First-principles data

gas-phase reaction SiMe3(NEt2) + NH3 → SiMe3(NH2) + HNEt2 / PBE0-D3(BJ) (remark: not checked against measurements) / molar enthalpy of reaction, Δ_rH_m, at 298 K: -3.2 kJ mol⁻¹ / entropy of reaction at 298 K and 1 bar: 32 J/(mol K)
gas-phase reaction Ru(chd)(CO)2 + Si(OH)3(Si(OH)3) → Ru(Si(OH)3)2(chd)(CO)2, second reactant: a molecular model of an oxygen vacancy, which is an Si-Si bond; surface modeled: silica; chd: 1,3-cyclohexadiene / ωB97M-V//ωB97X-D3(BJ) (remark: not checked against measurements) / H(products) − H(reactants) at 298 K: -197.9 kJ mol⁻¹ / free enthalpy of reaction Δ_rG at 100 °C and 1 bar: -112.2 kJ mol⁻¹ / free enthalpy of reaction Δ_rG at 200 °C and 1 bar: -89.2 kJ mol⁻¹ / free enthalpy of reaction Δ_rG at 300 °C and 1 bar: -66.3 kJ mol⁻¹ / free enthalpy of reaction Δ_rG at 400 °C and 1 bar: -43.6 kJ mol⁻¹
oxidative addition reaction Rh(acac)(g) + HCl(g) → RhH(acac)Cl(g), acac: acetylacetonate / r2SCAN-D4//ωB97X-D3(BJ) (remark: the same calculation in ωB97M-V missed its lab check on transition metals' reaction enthalpies; a ground state's spin is unsure) / H(products) − H(reactants) at 298 K: -206.2 kJ mol⁻¹
gas-phase reaction CH3N(CH3)CH2CHNCH3 → HN(CH3)2 + CH2CHNCH2 / optB88-vdW//PBE0-D3(BJ) (remark: not checked against measurements) / 298 K enthalpy of reaction: 74.9 kJ mol⁻¹
gas-phase ligand exchange Pt(MeCp)(CH3)3 + SiH2I2 → Pt(MeCp)(CH3)2I + SiH2ICH3 / ωB97M-V//ωB97X-D3(BJ) (remark: not checked against measurements) / H(products) − H(reactants) at 298 K: -48.7 kJ mol⁻¹ / free enthalpy of reaction Δ_rG at 100 °C and 1 bar: -45.7 kJ mol⁻¹ / free enthalpy of reaction Δ_rG at 200 °C and 1 bar: -45.7 kJ mol⁻¹ / free enthalpy of reaction Δ_rG at 300 °C and 1 bar: -45.8 kJ mol⁻¹ / free enthalpy of reaction Δ_rG at 400 °C and 1 bar: -46.0 kJ mol⁻¹
gas-phase ligand-exchange reaction SiH(CH3)3 + Zn(C2H5)2 → SiH(CH2CH3)(CH3)2 + Zn(C2H5)(CH3) / ωB97M-V//ωB97X-D3(BJ) (remark: not checked against measurements) / H(products) − H(reactants) at 298 K: -9.9 kJ mol⁻¹ / free enthalpy of reaction Δ_rG at 100 °C and 1 bar: -16.2 kJ mol⁻¹ / free enthalpy of reaction Δ_rG at 200 °C and 1 bar: -17.8 kJ mol⁻¹ / free enthalpy of reaction Δ_rG at 300 °C and 1 bar: -19.3 kJ mol⁻¹ / free enthalpy of reaction Δ_rG at 400 °C and 1 bar: -20.8 kJ mol⁻¹
the gas-phase reaction Ir(allyl)(cod) + H2 → IrH(cod) + propene, cod: 1,5-cyclooctadiene / ωB97M(2)//PBE0-D3(BJ) (remark: not checked against measurements) / molar enthalpy of reaction, Δ_rH_m, at 298 K: 135.2 kJ mol⁻¹
the gas-phase reaction H2O + Si(NH2)(OSiH3)3 → NH3 + Si(OH)(OSiH3)3, second reactant: a molecular model of an amino group on oxide; surface modeled: silicon oxynitride / ωB97M-V//ωB97X-D3(BJ) (remark: not checked against measurements) / H(products) − H(reactants) at 298 K: -42.6 kJ mol⁻¹ / free enthalpy of reaction Δ_rG at 100 °C and 1 bar: -43.4 kJ mol⁻¹ / free enthalpy of reaction Δ_rG at 200 °C and 1 bar: -43.2 kJ mol⁻¹ / free enthalpy of reaction Δ_rG at 300 °C and 1 bar: -42.9 kJ mol⁻¹ / free enthalpy of reaction Δ_rG at 400 °C and 1 bar: -42.5 kJ mol⁻¹
the gas-phase reaction WF6 + H2 → WHF5 + HF / r2SCAN-D4//PBE0-D3(BJ) (remark: not checked against measurements) / molar enthalpy of reaction, Δ_rH_m, at 298 K: 171.5 kJ mol⁻¹
gas-phase reaction CH2CCHC(CH2)OH → CH2CCHCCH + H2O / r2SCAN+rVV10//PBE0-D3(BJ) (remark: not checked against measurements) / 298 K enthalpy of reaction: 152.6 kJ mol⁻¹
gas-phase reaction CoCl2(tmeda) + NH3 → CoCl(NH2)(tmeda) + HCl, tmeda: tetramethylethylenediamine / ωB97M-V//PBE0-D3(BJ) (remark: not checked against measurements) / molar enthalpy of reaction, Δ_rH_m, at 298 K: 136.1 kJ mol⁻¹ / ΔG_rxn at 298 K and 1 bar: 135 kJ mol⁻¹ / ΔG_rxn at 500 K and 1 bar: 133 kJ mol⁻¹ / ΔG_rxn at 700 K and 1 bar: 130 kJ mol⁻¹
gas-phase abstraction reaction of TiF4 with SiCl3 to give TiF3 and SiCl3F / r2SCAN-D4//ωB97X-D3(BJ) (remark: the same calculation in ωB97M-V missed its lab check on transition metals' reaction enthalpies) / H(products) − H(reactants) at 298 K: -47.8 kJ mol⁻¹